rev-vdW-DF2 predicts that CH3 adsorbed on Si-terminated C54-TiSi2(111) precovered with 10.3 CH3 per nm² (1.36 nm² surface supercell) (remark: the surface itself rearranges; the layer rearranges into a lower form than its reference; the layer has a lower arrangement that the search missed; may include a further rebuilding of the surface) has a net Bader charge on the adsorbate of -0.70 e, a work function change on adsorption of -0.03 eV and a highest harmonic wavenumber of the adsorbate of 3084 cm-1.
HSE06 gives interstitial Co in α-Al2O3 (R-3c) (charge 0, spin 1/2, about C1 symmetry, nucleus: Co with 4 O at 1.91 to 2.24 Å and 1 Al at 2.07 Å, part of the defect and with the most spin) (remark: transition-metal guests' couplings missed their lab check; this charge is never the stable one; the orbital term is left out, and may be large) a principal ⁵⁹Co hyperfine value (smallest in size) of -288 MHz, a principal ⁵⁹Co hyperfine value (middle in size) of -425 MHz, a principal ⁵⁹Co hyperfine value (largest in size) of -850 MHz and a core-polarization part of the isotropic ⁵⁹Co hyperfine coupling of -280 MHz.
PBE0-D3(BJ)/SMD//B3LYP-D4 predicts that the aqueous cleavage of the Si-H bond of Si-H at a corner of a ten-atom cage cut from silicon and capped with H, as on a (111) face (a cluster model of silicon) by water (helped by NH3) (plus 3 explicit H2O, etchant conc. 1 M, proceeding associatively) (remark: this method missed its lab check; the change with temperature is unreliable) has a log10 of the Eyring rate per bond in s⁻¹ (80 °C, 1 mol/L of etchant) of -4.4.
HSE06 on r2SCAN geometries predicts that a Zn atom (bonded to 4 O; 2.59 Å from the defect) at interstitial H (charge -1; as a hydroxyl; nearest metals Ga at 2.4 Å, Zn at 2.6 Å, In at 3.0 Å, Ga at 3.1 Å and Ga at 3.5 Å) in amorphous In-Ga-Zn-O (In:Ga:Zn = 1:2:1) (remark: such values missed their lab check; a learned potential made the glass; it may ionize in a larger cell; metals trap two of the electrons, and in HSE06 such forms are almost never as stable as charge +1) has a quadrupole coupling C_Q of ⁶⁷Zn of -28.5 MHz.
BEEF-vdW on rev-vdW-DF2 geometries gives an ordered monolayer of the phosphonic acid C18H39O3P (R-PO(OH)2 → RPO3H* + H*, R = octadecyl, H* on a surface anion) on bare tetragonal SrTiO3(001), SrO-ended (grafting density 3.3 molecules/nm², 1 per simulation cell) (remark: not checked against measurements; protons moved, so the layer isn't quite the equation's product; includes a rearrangement of the surface) a reaction energy per molecule (from the uncoated surface and the gas, negative if favourable) of -4.17 eV.
RPBE//rev-vdW-DF2 predicts that the decomposition of surface-bound N2O to surface-bound N2 and O on Ir(111) with 2.9 coadsorbed CH2CHCH2 per nm² (1.03 nm² surface supercell) (remark: the reactant is unbound in this method, so this means little) has an activation barrier from the adsorbed reactant of 0.04 eV.
r2SCAN+rVV10 gives the ligand transfer F* + Sn(acac)2 → acac* + SnF(acac), which hands acac to the added Hf atom (originally bonded to 6 F) on HfF4(100) carrying one additional HfF4 formula unit (surface unit cell of 1.52 nm²) a zero-point correction to the activation barrier (from the adsorbed state) of -0.01 eV, a zero-point correction to the transition-state energy (relative to the separated reactants) of 0.01 eV, a zero-point correction to the adsorption energy before reaction of 0.01 eV and a zero-point correction to the reaction energy (from the separated reactants to the separated products) of 0.01 eV.
HSE06 gives an interstitial boron atom (B_{i}) in luzonite Ga0.75Al0.25As (ordered structure, atoms exchanged with the bulk elements) (remark: a lower state may be missing; not checked against measurements) a formation energy with Fermi level in mid gap of 4.04 eV, a most stable charge with Fermi level in mid gap of 1 e, a formation energy with Fermi level at valence band top (charge +1) of 3.20 eV and a formation energy with Fermi level at valence band top (charge -1) of 5.57 eV.
ωB97X-D3(BJ) predicts that the Ti(CH3O)Br3 + CH3OH → Ti(CH3O)2Br2 + HBr protolysis transition state in the gas phase (singlet reaction channel) has a H-Br distance (forming bond) of 1.61 Å and a H-Br Mayer bond order (forming bond) of 0.64.
r2SCAN gives an O atom (bonded to 2 In and 1 Zn; 2.60 Å from the defect) at an O vacancy holding one H (charge +1; as H on metal; the missing O was bonded to 3 In and 1 Zn; nearest metals In at 2.0 Å, In at 2.3 Å, Zn at 2.6 Å, In at 2.7 Å and In at 3.6 Å) in non-crystalline In-Zn oxide of metal composition In:Zn = 1:3 (remark: such values missed their lab check; a learned potential made the glass) a quadrupole coupling C_Q of ¹⁷O of -3.03 MHz and a field-gradient asymmetry η of 0.79.
HSE06 on r2SCAN geometries gives an O atom (bonded to 2 In and 2 Ga; 3.73 Å from the defect) at an O vacancy holding one H (charge +1; as H on metal; the missing O was bonded to 2 In, 1 Ga and 1 Zn; nearest metals In at 2.0 Å, In at 2.1 Å, Ga at 2.7 Å, Zn at 2.9 Å and Zn at 3.0 Å) in amorphous In-Ga-Zn-O (In:Ga:Zn = 3:2:1) (remark: such values missed their lab check; a learned potential made the glass) a quadrupole coupling C_Q of ¹⁷O of 2.26 MHz.
rev-vdW-DF2 on r2SCAN+rVV10 geometries gives the reaction Si-O + HCl → Si-Cl + H-O of one molecule with one Si-O bond in Si28B6P4O75 model of BPSG with three B and two P for every 14 Si (local geometry of one site selected for a low transition state: Si–O 1.61 Å, Si–O–Si 140°, 4 O nearest neighbours at the attacked Si, 2 Si at the leaving O) (remark: barely checked against measurements; the glass is a bond-switching model; probably about 0.2 eV too low, to judge by coupled cluster on molecules; the highest of 2 saddles; the attacked bond doesn't fully break) a transition-state energy (relative to the free gas and the empty glass) of 1.08 eV and an activation barrier (from the molecule's lowest state beside the bond) of 1.01 eV.
r2SCAN ΔSCF on r2SCAN+rVV10 geometries gives a Cl atom (bonded to In; accepting an H bond from O; one of 2 alike) of intact adsorbed InCl3 on amorphous HfO2 with 6.7 OH per nm² (coverage 0.84 per nm²) (remark: not checked against measurements; one small patch, and a learned potential made the glass) a core-level Cl 2p3/2 binding-energy shift (relative to Cl bonded to In in gaseous InCl3) of -2.74 eV, an initial-state part of the Cl 2p3/2 shift (relative to Cl bonded to In in gaseous InCl3) of -1.69 eV and a final-state (screening) part of the Cl 2p3/2 shift (relative to Cl bonded to In in gaseous InCl3) of -1.05 eV.
r2SCAN with a full core hole predicts that an O atom (neighbours Zn at 1.97 Å (which has 4 O), In at 2.06 Å (4 O), Zn at 2.13 Å (4 O), In at 2.28 Å (6 O)) in non-crystalline In-Zn oxide of metal composition In:Zn = 1:2 (defect-free quenched configuration #5, spectral broadening 1 eV, measured ZnO peak used as the energy calibration standard) (remark: not checked against measurements; a learned potential made the glass) has a peak cross-section of the O K-edge absorption (1st of 3 peaks) of 0.88 Mb, a peak cross-section of the O K-edge absorption (2nd of 3 peaks) of 0.81 Mb and a peak cross-section of the O K-edge absorption (3rd of 3 peaks) of 0.53 Mb.
LAK on r2SCAN geometries predicts that an O atom (bonded to 2 In and 2 Zn; 3.83 Å from the defect) at an O vacancy holding one H (charge -1; as H on metal; the missing O was bonded to 4 Zn; nearest metals Zn at 1.7 Å, Zn at 1.8 Å, Zn at 1.9 Å, Zn at 2.1 Å and Zn at 3.2 Å) in amorphous In-Zn oxide (In:Zn = 1:5) (remark: such values missed their lab check; a learned potential made the glass; it may ionize in a larger cell; metals trap two of the electrons, and in HSE06 such forms are almost never as stable as charge +1) has a quadrupole coupling C_Q of ¹⁷O of 2.42 MHz.
r2SCAN with HSE06 band edges + a polaron self-interaction correction gives strontium on the magnesium site (Sr_{Mg}) in Al2MgO4 spinel (remark: such peaks were too low in GaN) an emission peak if radiative (electron capture at charge +1) of 4.62 eV.